Computed values

At the PBE level, Ni7Si2P10 (space group C2/m, No. 12) shows a calculated density of 4.99 g/cc, a decomposition energy (negative if stable) of 25 meV atom⁻¹, a cohesive energy per atom of 4.47 eV per atom and a DOS at EF of 0.30 per eV per atom.

At the r²SCAN level, Rb2PtAs2 (space group Cmcm, No. 63) shows an atomic volume of 30.9 Å^3/atom.

According to r²SCAN, ErAlO3 (space group Cmcm, No. 63) has a calculated density of 8.10 g/cc and a decomposition energy (negative if stable) of 113 meV atom⁻¹.

At the r²SCAN level, Sr(OH)Br (space group C2/m, No. 12) shows a heat of formation of -2.20 eV per atom.

At the r²SCAN level, KAlF4 (space group P4/mbm) shows a calculated density of 3.03 g/cc, a decomposition energy (negative if stable) of -4 meV atom⁻¹ and a cohesive energy per atom of 4.97 eV per atom.

At the r²SCAN level, LiRaSF (space group P4/nmm, No. 129) shows a computed direct band gap of 4.21 eV.

At the r2SCAN+rVV10 level, TmAgTe2 (space group P3m1, No. 156) shows a heat of formation of -1.01 eV per atom.

At the r2SCAN+D4 level, CdB2O3F2 (space group P31m, No. 157) shows a net spin moment of 0.00 μB per atom.